DFT results

Calculations on Bi on Si's site in β-Si3N4 (space group P63/m) (charge -1, Bi relaxed off the site, like an interstitial beside a vacancy, no free-carrier scattering, 1e20 defects/cm³) with PBEsol (partly with r2SCAN force constants) + T-matrix and Boltzmann transport (remark: the same calculation in r2SCAN missed its lab check on dopants that give free carriers; the defect's scattering is probably a little low; this method makes the pure crystal's conductivity far too high) yield a mean defect scattering rate of 2 THz phonons of 66 ns⁻¹, a mean defect scattering rate of 3 THz phonons of 93 ns⁻¹, a mean defect scattering rate of 4 THz phonons of 200 ns⁻¹, a mean defect scattering rate of 6 THz phonons of 160 ns⁻¹, a mean defect scattering rate of 8 THz phonons of 210 ns⁻¹ and a mean defect scattering rate of 12 THz phonons of 170 ns⁻¹.